First-principles data

crystal & space group & case & method & remark & result \\
\hline
amorphous InGaZnO4 of low density (5.53 g/cm³) & - & O atom (bonded to 2 In and 1 Zn at 1.96 to 2.04 Å), defect-free, quenched sample 1 & HSE06 on r2SCAN geometries & such values missed their lab check; a learned potential made the glass & ¹⁷O QCC (C_Q) 4.82 MHz \\
alpha-quartz SiO2 & P3221 & interstitial O next to interstitial O, charge -1, spin 1/2, about C1 symmetry, nucleus: O with 2 Si at 1.60 to 1.61 Å, 2.63 Å from the atom with the most spin & PBEsol on HSE06 geometries & - & ¹⁷O isotropic hyperfine coupling constant -5.52 MHz; ¹⁷O anisotropic hfi parameter (A∥ − a)/2 -1.73 MHz; oxygen-17 quadrupole coupling constant (QCC) -5.43 MHz; ∫(ρ↑ − ρ↓) dV over the atom's Voronoi cell 0.009 electrons \\
freestanding HfO$_2$ membrane with (100) faces and 8 cation layers, derived from the tetragonal P42/nmc polymorph & - & indices for (a, b, c) = (3.6, 3.6, 5.2) Å, substitutional NH on O sites, 3 per 37 Å² on each side & r2SCAN+rVV10 & not checked against measurements; it may have no barrier to the lower form; only metastable & layer-resolved ECoN averaged over both slab faces, cation layer 1 from the surface 5.6; layer-resolved ECoN averaged over both slab faces, cation layer 2 from the surface 6.6; layer-resolved ECoN averaged over both slab faces, cation layer 3 from the surface 7.0; layer-resolved ECoN averaged over both slab faces, cation layer 4 from the surface 6.8 \\
the reaction RuCp2(g) + 5 H2(g) → Ru(s) + 5 C2H4(g) & - & - & rev-vdW-DF2 & this method missed its lab check, putting depositions too far uphill & electronic reaction energy ΔE$_r$ -0.20 eV; free energy of reaction, ΔG$_r$, at 200 °C and a partial pressure of 1 bar for each gas 0.21 eV; free energy of reaction, ΔG$_r$, at 300 °C and a partial pressure of 1 bar for each gas 0.16 eV; free energy of reaction, ΔG$_r$, at 400 °C and a partial pressure of 1 bar for each gas 0.12 eV \\
(100)-oriented Si slab with a 2×1 reconstruction and every dimer atom singly terminated by F & - & recoil ejection of F from the surface, F knocked outward at 0° to the surface normal, no atom higher, 1 F-Si bond to the substrate, 1.18 nm² supercell at 0 K & RPBE on r2SCAN geometries & the same calculation in r2SCAN missed its lab check on differences between elements' cohesive energies & unrelaxed binding energy of F (cost of removal as a neutral atom, all atoms fixed) 5.50 eV \\